AlN(10-10) fully terminated with NH2 on the top Al atoms and H on the top N atoms, one per atom, recoil ejection of Al(NH2) from the surface, kick along the outward normal to the group Al(NH2) as a whole, which has 3 Al-N bonds to the surface and whose Al lies 2.49 Å below the highest atom, 0.93 nm² cell at 0 K, one trajectory after a recoil of 17.25 eV | r2SCAN molecular dynamics | peak restoring force on the Al(NH2) group: 6.46 eV/Å | distance risen by the Al(NH2) when the restoring force peaks: 1.04 Å | polar emission angle of Al(NH2) on clearing the surface: 25 deg | lateral KE of the ejected Al(NH2) as it comes clear: 0.46 eV | rotation-vibration kinetic energy of the Al(NH2) fragment as it breaks free of the surface: 0.20 eV | E_kin of the slab at the instant the ejected Al(NH2) clears the surface: 3.06 eV
ordered Hf0.5Zr0.5O2 in No. 2, strontium atom occupying a hafnium lattice site (Sr_Hf), an ordered alloy | DD-RSH-CAM (remark: a further charge may be stable) | max. stable charge state q: 1 e | minimum stable charge state: -2 e
polar orthorhombic (Pca21) ZrO2 with Y on 3.12% of the cation sites and Cl on 1.56% of the anion sites, stress-free, one quasi-random Zr31YO63Cl cell, single domain, axis 1 the long one and 3 along the polarization as counted from fluorite | r2SCAN+rVV10 (remark: not checked against measurements) | elastic modulus C11: 363 GPa | elastic modulus C22: 370 GPa | elastic modulus C33: 357 GPa | elastic modulus C23: 120 GPa | elastic modulus C13: 103 GPa | elastic modulus C12: 142 GPa
low-cristobalite SiO2 (101) facet carrying trimethylsilyloxy groups at 2.4/nm² and OH at 2.4/nm², N atom (in a molecule with no bond to the surface; bonded to H, N and C; donating an H bond to O) of intact adsorbed benzotriazole, coverage 0.61 per nm² | HSE06 ΔSCF on r2SCAN+rVV10 geometries (remark: not checked against measurements; one of several forms of this termination) | core-level N 1s binding-energy shift (relative to N bonded to H, C and N in gaseous benzotriazole): -0.91 eV
hydroxylated α-Al2O3(0001) (15.3 bridging OH/nm²), gain peak (mostly the C-C stretch of CH2 bonded to C and Ru) in the infrared difference spectrum (after less before, reacting groups only, field normal to the surface, 20 cm-1 line width) of the step Ru(dmbd)(CO)3 → Ru(dmbd)(CO)2* + CO (dmbd = 2,3-dimethylbutadiene), 1.4 nm² cell | r2SCAN+rVV10 (remark: such values missed their lab check in r2SCAN+rVV10; the product may have lower forms) | vibrational frequency in the harmonic approximation: 1279 cm-1
monoclinic hafnia in No. 14, magnesium atom occupying a hafnium lattice site next to a titanium atom occupying a hafnium lattice site (Mg_Hf–Ti_Hf), net spin 0 μB at charge -2 and 1 μB at charge -3 | HISS (remark: the pair isn't bound at some charges; such barriers missed their lab check, and real ones can be far lower) | classical barrier to electron trapping by the defect in charge state -2, from configuration-coordinate curves: 0.13 eV | Marcus barrier for electron capture in charge state -2: 0.14 eV
product complex (PC) for the ligand exchange W(CH3)3F3(g) + Al(CH3)3(g) → W(CH3)4F2(g) + Al(CH3)2F(g), singlet | PBE0-D3(BJ)//ωB97X-D3(BJ) (remark: not checked against measurements) | relative enthalpy ΔH at 298 K (isolated reactants taken as zero): -147.3 kJ mol⁻¹
rhodium silicide in No. 62, nickel atom occupying a rhodium lattice site (Ni_Rh) | r²SCAN (remark: not checked against measurements) | solution energy of Ni relative to bulk Ni and bulk Rh: 0.81 eV
bare monoclinic ZrO2(-111), surface Zr atom (bonded to 6 O, and to Cl of the adsorbate; 1.4 Å below the adsorbate-free surface's top heavy atom) beside intact adsorbed Cl2, coverage 0.75 per nm² | HSE06 ΔSCF on r2SCAN+rVV10 geometries (remark: its lab check passed, but had no case like this; at best metastable, as a reacted form is lower; less sure for a transition metal in a compound) | Zr 3d5/2 BE shift from the substrate signal: 0.02 eV
Si-centred dangling bond with O₂Si back-bonds near the interface of SiO2 grown on Si(110), 1.4 Å into the amorphous SiO2 from interface 1, total charge 0, reaction: Si• + H2 → Si-H + H | LC-ωPBE (remark: one path at one site in one model; the same calculation in HSE06 missed its lab check) | total-energy change from separated reactants to separated products: 0.62 eV
clean Ru(0001) single-crystal surface, ordered monolayer of the carboxylic acid C12H25NO2 (R-COOH → RCOO* + ½ H2, R = 11-aminoundecyl), 3.97 molecules per nm², 1 per cell | rev-vdW-DF2 (remark: this kind of calculation missed its lab check; such tilts were far too large) | cant angle of the chains from the surface normal: 46 deg
H adatom on N-precovered, Si-terminated TaSi2(10-12) (7.9 N/nm²), 1.53 nm² cell | optB88-vdW//rev-vdW-DF2 (remark: the same calculation in rev-vdW-DF2 missed its lab check on clean surfaces; the surface itself rearranges; the search may have missed a lower arrangement of the layer; may include a further rebuilding of the surface) | E_form (ref. H2(g)): -1.14 eV | coverage-induced change in adsorption energy from the clean surface (positive if weaker): -0.81 eV
the reaction HCOOH* → HCO* + OH* on Ir(111) precovered with 1.2 (EtCp) per nm², 1.61 nm² cell | RPBE//rev-vdW-DF2 (remark: not checked against measurements) | reaction energy for separately adsorbed reactants and products: 0.26 eV
bilayer of BP on MoSSe in AbA Ca stacking (sites lettered from the bottom, anions upper case, MoSSe as S-Mo-Se from the bottom), sites lettered from the bottom, anions in capitals, strained to a common lattice | rev-vdW-DF2 (remark: not checked against measurements) | valence band edge referenced to the upper vacuum level: -5.202 eV | vacuum-aligned CBM (top-side vacuum reference): -4.389 eV
wurtzite gallium nitride in No. 186, cadmium atom occupying a gallium lattice site next to a phosphorus atom occupying a nitrogen lattice site (Cd_Ga–P_N), charge 0, spin 1/2, about Cs symmetry, nucleus: Ga with 4 N at 1.92 to 1.96 Å, 5.04 Å from the atom with the most spin, mean of 2 alike | HSE (remark: rough, as it's sensitive to the k-mesh; the isotropic part lacks core polarization) | isotropic hyperfine parameter a(⁶⁹Ga): -11.3 MHz | axial hyperfine coupling constant b of ⁶⁹Ga (with A∥ = a + 2b): 1.72 MHz
reaction Mo(CH2CHCH2)Cp(CO)2* → Mo(CH2CHCH2)(CO)2* + (Cp)* on Mo(111) | r2SCAN+rVV10//rev-vdW-DF2 (remark: the same calculation in rev-vdW-DF2 missed its lab check; the barrier may be far too high, as the path may not begin at the reactant's lowest pose; only an estimate, as no saddle converged) | forward activation barrier from the adsorbed reactant: 1.45 eV | apparent activation barrier, referenced to the gas-phase reactant: -4.05 eV
interstitial O near the interface of HfO2 on Si(001), 8.0 Å into the Si from interface 2, the lower (001) face of Si against HfO2, bonded to 2 Si at charge 0, Fermi level at the VBM of Si, against O2 molecules | r²SCAN (remark: one site in one model; not converged with the cell's size; not checked against measurements) | defect formation energy E_f for q = 0: -2.93 eV
(0001) face of beta-Si3N4 with surface densities of 6.0 nm⁻² F and 6.0 nm⁻² NH, surface F atom (bonded to Zr of the adsorbate; accepting 3 H bonds from N; 0.4 Å above the adsorbate-free surface's top heavy atom) beside reacted Zr(NMe2)4 (split into C6H18FN3Zr (with F from the slab, with no bond to the surface) and C2H6N (on Si)), coverage 0.67 per nm² | r2SCAN+rVV10 (remark: other products may be lower) | substrate–adsorbate bond distance d(F–Zr): 1.99 Å | min. accepted H-bond length (H···A, donor N): 2.06 Å
carbon in No. 227, chromium substitutional (Cr_C), charge +1, 1 unpaired electron | r²SCAN (remark: rough, as its electronic state depends on the k-points) | distance of the chromium atom from its nominal lattice position: 0.02 Å
(001) face of silicon (2×1 structure, rest of the surface covered with H), band of the antisymmetric deformation of GeH3 bonded to Si (mixed with the antisymmetric deformation of GeH3 bonded to Sn; 2 modes per cell) at the reacting site after the step Ge2H6(g) → GeH3* + GeH3* (at the two atoms of one dimer (bare Si and bare Sn)), 2.4 nm² cell | r2SCAN+rVV10 (remark: the product may have lower forms) | intensity-weighted harmonic frequency ΣI_iω_i/ΣI_i: 876 cm-1 | harmonic vibrational frequency upon H-to-D isotopic substitution: 622 cm-1
reaction Rh(MeCp)(chd)* → Rh(chd)* + (MeCp)* on Rh(111) precovered with 7.6 O per nm², 1.57 nm² cell, chd: 1,3-cyclohexadiene | harmonic transition-state theory on r2SCAN+rVV10//rev-vdW-DF2 (remark: the same calculation in rev-vdW-DF2 missed its lab check on clean surfaces' barriers; the layer has a lower arrangement that the search missed; the energy of spin polarization is rev-vdW-DF2's; the search may have missed a lower arrangement of the layer; any barrier to entering the layer is left out; the slab's lower magnetic state isn't used; may be too fast, as any rise to the separated fragments isn't counted) | log10(reaction probability per collision from the gas) at 300 °C, site blocking by the layer ignored: -1.4
missing oxygen atom near the interface of o-HfO2(100) on a-SiO2, 0.6 Å into the amorphous SiO2 from interface 1, at a site bonded to 1 Hf + 1 Si | HISS (remark: one site in one model; a metastable level in HSE06; the carrier is trapped on other atoms nearby; not converged with the cell's size; the same calculation in HSE06 missed its lab check) | (-1/-2) charge transition level above the VBM of orthorhombic HfO2: 5.98 eV